Compound; Symmetry; System; Theory; Remark; Result; measured
tetragonal Ir4Pt5; I4/mmm, tetragonal; (100) surface, 8.2 Å thick; v2-sregTM; -; average DOS within approximately ±0.2 eV of the Fermi level 1.526 states/eV per atom; -
MgIrZn2; I4/mmm; Pt substituting for Ir, 1 in 9; r2SCAN meta-GGA; -; average DOS within approximately ±0.4 eV of the Fermi level 0.320 states/eV per atom; -
trigonal HfMoGe; P31m, trigonal; neutral Ge vacancy (next to 3 Hf and 6 Mo), 27-atom cell, μi = μi(pure element); r2SCAN meta-GGA; -; defect formation enthalpy ΔHf 3.01 eV; -
monoclinic TiNb4; C2/m, monoclinic; (100) surface, 13.4 Å thick; r2SCAN meta-GGA; -; workfunction 3.62 eV; -
monoclinic Sr3Pt4Ge2; C2/m, monoclinic; Ba atom occupying a Sr lattice site (12-fold site), 1/9 substitution; r2SCAN meta-GGA; -; average DOS within approximately ±0.4 eV of the Fermi level 0.409 states/eV per atom; -
Ga4Al4AsSb7; Cm; Sn substituting for Al (site 4 of 4), 1 in 12; r2SCAN meta-GGA; -; "cell length a 14.34 angstrom; unit cell dimension b 4.351 angstrom; unit-cell edge length c 14.96 angstrom; average nearest-neighbor distance at the 4-coordinate dopant site 2.794 angstrom; relative change in mean atomic volume 1.370 %"; -
Rb2NaInF6; Fm-3m; Mg substituting for Na, 1 in 4; HSE06 hybrid DFT; -; "calculated largest energy gap near the Fermi level 7.123 eV; calculated HOMO-LUMO gap 0.000 eV"; -
tetragonal Sr2FeAlO6; P4/mmm, tetragonal; -; r2SCAN meta-GGA; -; "cell length a 3.796 angstrom; unit-cell edge length c 7.604 angstrom"; -
cubic EuPd3; Pm-3m, cubic; (111) surface, 4.7 Å thick; HSEsol; doubtful: it includes the strain energy of another functional's geometry; γ_surf 1.25 J m⁻²; -
Au3Ag6In2; -; thin film exposing the (001) face, thickness ≈ 10 Å, indices referred to the ordered cell, Cu substituted for the outermost Ag; HISS; -; workfunction 4.55 eV; -
rhombohedral K3Ir2O6; R-3, rhombohedral; Ba atom occupying a K lattice site, 1/12 substitution; r2SCAN+D3(BJ)-ATM; -; "calculated largest energy gap near the Fermi level 0.224 eV; calculated HOMO-LUMO gap 0.224 eV"; -
Cs2TlVSe4; I-42m; (100) surface, 8.4 Å film; HISS; -; calculated VBM–CBM gap 2.84 eV; -
Ni3AgSn2Bi; Cm; (010) surface, 6.3 Å film; DFT (PBEsol); -; average DOS within approximately ±0.2 eV of the Fermi level 0.692 states/eV per atom; -
monoclinic Ta6WC7; C2/m, monoclinic; neutral antisite W on the Ta sublattice (site 1 of 3), 56 atoms/cell; HSE03; -; average DOS within approximately ±0.4 eV of the Fermi level 0.291 states/eV per atom; -
EuH2; Pnma; (001) surface, 3.5 Å film; r2SCAN meta-GGA; doubtful: it includes the strain energy of another functional's geometry; γ_surf 0.79 J m⁻²; -
Pt3Se4Te2; -; Bi substituting for Pt (next to 3 Se and 3 Te) in a sheet, 1 in 9; TM; doubtful; E_vac − E_VBM 4.85 eV; -
monoclinic CsInBr2; C2/c, monoclinic; (001) surface, 16.7 Å thick; DFT (PBEsol); -; E_vac − E_VBM 4.45 eV; -
rhombohedral PtFeO2; R-3m, rhombohedral; (11-20) surface, 4.2 Å thick; WC; doubtful: it includes the strain energy of another functional's geometry; γ_surf 1.35 J m⁻²; -
orthorhombic Ti3AlC; Cmcm, orthorhombic; N atom occupying a C lattice site, 1/6 substitution; HSEsol; -; average DOS within approximately ±0.4 eV of the Fermi level 0.471 states/eV per atom; -
In12Al11GeP20Sb4; P3m1; -; r2SCAN meta-GGA; -; average DOS within approximately ±0.4 eV of the Fermi level 0.079 states/eV per atom; -
GaAlNP; P3m1; (11-20) surface, 5.2 Å film; HSE06+D3(BJ); -; calculated lowest direct bandgap 2.228 eV; -
hexagonal Zr3Ti3GeSi2; P-62m, hexagonal; -; PET-MAD-S 1.6 (machine-learned potential); -; "G_VRH 67.09 GPa; Young's modulus E in the Hill approximation 168.6 GPa; stiffness matrix element C11 203.5 GPa; stiffness matrix element C12 69.79 GPa; stiffness matrix element C13 83.69 GPa; stiffness matrix element C33 161.0 GPa"; -
tetragonal RuPtNi3Al5; P4mm, tetragonal; (110) surface, 4.2 Å thick; DFT (PBEsol); -; γ_surf 1.91 J m⁻²; -
tetragonal Sr4Ag6AlGaSn8; I-42m, tetragonal; -; r2SCAN meta-GGA; -; calculated VBM–CBM gap 0.00 eV; -
monoclinic Zr2MoN3; C2/m, monoclinic; -; r2SCAN meta-GGA; -; "cell length a 12.34 angstrom; unit cell dimension b 3.069 angstrom; unit-cell edge length c 7.663 angstrom"; -
In4AlP2As3; Cm; neutral In vacancy (site 1 of 4), 30-atom cell; r2SCAN0; doubtful: the moment doesn't fit the electron count, so bands are partly filled on this k-mesh; "calculated HOMO-LUMO gap 0.000 eV; M_tot per cell 2 Bohr magnetons; largest local spin magnetic moment μ_spin 0.351 Bohr magnetons"; -
trigonal Pb4Cd2Se5Te; P-3m1, trigonal; neutral Cd vacancy, 36-atom cell, μi = μi(pure element); PET-OMat-S (machine-learned potential); -; defect formation enthalpy ΔHf 1.30 eV; -
monoclinic SrYAuSe3; P2_1/m, monoclinic; (010) surface, 8.2 Å thick; r2SCAN meta-GGA; -; electron affinity χ 3.59 eV; -
orthorhombic In3Se2S2; Imma, orthorhombic; -; HSE06 hybrid DFT; -; ΔEf -0.56 eV per atom; -
Cu3Au-type ZrPt3; -; -; DFT (PBEsol); -; ΔEf -1.06 eV per atom; ZrPt3 (P63/mmc): formation enthalpy = -552 kJ/mol (298 K)
monoclinic Hf2Nb2CN3; P2/m, monoclinic; neutral B interstitial defect, 32 atoms/cell; TM; -; average DOS within approximately ±0.4 eV of the Fermi level 0.318 states/eV per atom; -
tetragonal TiNb4Mo5; P4/mmm, tetragonal; (110) surface, 9.0 Å thick; r2SCAN meta-GGA; -; average DOS within approximately ±0.2 eV of the Fermi level 0.942 states/eV per atom; -